Ba2SrTeO6 (No. 148) | r2SCAN | maximum phonon frequency 727 cm^-1 | average phonon frequency 296 cm^-1 | Debye temperature from the mean phonon frequency 567 K | largest frequency gap in the phonon band structure 134 cm^-1 | energy of zero-point lattice vibrations 55.0 meV per atom | specific heat at constant volume at 298 K 0.346 J/g·K
MoAl12 (No. 204), T/K = 300 | r2SCAN | median mean free path of heat-carrying phonons 18 nm | v_median of heat-carrying phonons 3.7 km/s | median lifetime of the phonons responsible for heat conduction 4.2 ps
Tl2Au4S3 (No. 59) | r2SCAN | ion-clamped dielectric constant 9.66 | ionic part of the relative permittivity 9.81 | optical refractive index 3.11 | birefringence magnitude 0.269 | reflectance R (hν < Eg) 0.263 | electronic dipole polarizability 39.3 Å³ per formula unit
ZnInAlTe4 (No. 82) | r²SCAN+rVV10 | u_rms of Zn along c at 298 K 0.130 Å | √⟨u_⊥c²⟩ of Zn at 298 K 0.128 Å | u_rms of In along c at 298 K 0.125 Å | √⟨u_⊥c²⟩ of In at 298 K 0.118 Å | u_rms of Al along c at 298 K 0.112 Å | √⟨u_⊥c²⟩ of Al at 298 K 0.124 Å
Sn2H3CPO3Cl2 (No. 2) | r²SCAN+rVV10 | mean vibrational wavenumber of the Sn sublattice 105 cm^-1 | mean vibrational wavenumber of the H sublattice 1591 cm^-1 | mean vibrational wavenumber of the C sublattice 711 cm^-1 | mean vibrational wavenumber of the P sublattice 601 cm^-1 | mean vibrational wavenumber of the O sublattice 473 cm^-1 | mean vibrational wavenumber of the Cl sublattice 139 cm^-1
Na5Hf2F13 (No. 12) | r2SCAN | static k value 6.3
Rb3SiF7 (No. 127), holes in the valence band | HSE06 + SOC (remark: The holes are so heavy that they may hop rather than move in bands, which the calculation assumes) | Seebeck coefficient at 300 K and a carrier concentration of 1e+18 cm⁻³ 834 μV/K | Seebeck coefficient at 300 K and a carrier concentration of 1e+19 cm⁻³ 636 μV/K | Seebeck coefficient at 300 K and a carrier concentration of 1e+20 cm⁻³ 437 μV/K | Seebeck coefficient at 300 K and a carrier concentration of 1e+21 cm⁻³ 240 μV/K
InAl11O17 (No. 194), electron carriers | r²SCAN + SOC | (S²σ/τ)_max at T = 300 K 14 ×10¹⁰ W/(m K² s) | (S²σ/τ)_max at T = 600 K 20 ×10¹⁰ W/(m K² s) | (S²σ/τ)_max at T = 900 K 22 ×10¹⁰ W/(m K² s)
CaPtTeO6 (No. 149) | r2SCAN (remark: signs depend on the cell's orientation) | ionic contribution to the Pockels coefficient r22 -0.12 pm/V | ionic contribution to the Pockels coefficient r41 -0.09 pm/V
KLiBeF4 (P63) | r2SCAN | u_rms of K along c at 298 K 0.138 Å | √⟨u_⊥c²⟩ of K at 298 K 0.146 Å | u_rms of Li along c at 298 K 0.124 Å | √⟨u_⊥c²⟩ of Li at 298 K 0.134 Å | u_rms of Be along c at 298 K 0.114 Å | √⟨u_⊥c²⟩ of Be at 298 K 0.117 Å
Ag3P11 (Cm), at 300 K | r2SCAN | phonon thermal conductivity (κph) 2.1 W m⁻¹ K⁻¹ | lattice thermal conductivity without isotope scattering 2.1 W m⁻¹ K⁻¹ | lattice thermal conductivity κL for 100 nm grains 1.1 W m⁻¹ K⁻¹ | lattice component of thermal diffusivity 1.2 mm²/s | volumetric heat capacity at constant volume 1.73 MJ/(m³ K) | heat-capacity-weighted anharmonic linewidth (% of frequency) 2.0
CeB2O4Cl (P-1) | r²SCAN+U and HSE06 | ion-clamped dielectric constant 3.19 | ionic part of the relative permittivity 7.44 | optical refractive index 1.79 | birefringence magnitude 0.050 | reflectance R (hν < Eg) 0.080 | electronic dipole polarizability 10.8 Å³ per formula unit